{"compound": "Ge3MoN3", "space_group": "P4/nmm", "method": "r2SCAN meta-GGA", "formation energy per atom [eV atom⁻¹]": 0.09}
{"compound": "OsTiScO6", "space_group": "No. 150", "method": "r2SCAN+U", "formation energy per atom [eV atom⁻¹]": -2.66}
{"compound": "Ti3MoC4", "space_group": "R-3m", "method": "r2SCAN meta-GGA", "formation energy per atom [eV atom⁻¹]": -0.75}
{"compound": "Mo2AlN5", "space_group": "No. 147", "method": "r2SCAN meta-GGA", "formation energy per atom [eV atom⁻¹]": -0.69}
{"compound": "GaAg3SiO5", "space_group": "No. 13", "method": "r2SCAN meta-GGA", "formation energy per atom [eV atom⁻¹]": -1.45}
{"compound": "Mn6GaGe", "space_group": "P-6m2", "method": "r2SCAN meta-GGA", "formation energy per atom [eV atom⁻¹]": -0.13}
{"compound": "In4B", "space_group": "P2/m", "method": "r2SCAN meta-GGA", "formation energy per atom [eV atom⁻¹]": 0.11}
{"compound": "Ni2Cu3LiGe2S8", "space_group": "No. 3", "method": "r2SCAN meta-GGA", "formation energy per atom [eV atom⁻¹]": -0.53}
{"compound": "Cu2Nb2B", "space_group": "No. 63", "method": "r2SCAN meta-GGA", "formation energy per atom [eV atom⁻¹]": -0.21}
{"compound": "NiBSb2", "space_group": "No. 65", "method": "r2SCAN+rVV10", "formation energy per atom [eV atom⁻¹]": 0.11}
{"compound": "ZnZrO3", "space_group": "R-3", "method": "r2SCAN meta-GGA", "formation energy per atom [eV atom⁻¹]": -2.77}
{"compound": "FeCN3H6S2", "space_group": "No. 15", "method": "HSE06+D3", "formation energy per atom [eV atom⁻¹]": -0.40}
{"compound": "B2Se3", "space_group": "No. 36", "system": "no spin", "method": "r2SCAN+rVV10", "formation energy per atom [eV atom⁻¹]": -0.12}
{"compound": "GaBe2Cu2Co2Mn", "space_group": "No. 123", "method": "r2SCAN meta-GGA", "formation energy per atom [eV atom⁻¹]": -0.11}
{"compound": "B2 InLa", "method": "r2SCAN meta-GGA", "formation energy per atom [eV atom⁻¹]": -0.64}
{"compound": "Al2CuNi3Ta2", "space_group": "No. 224", "method": "r2SCAN meta-GGA", "formation energy per atom [eV atom⁻¹]": -0.38}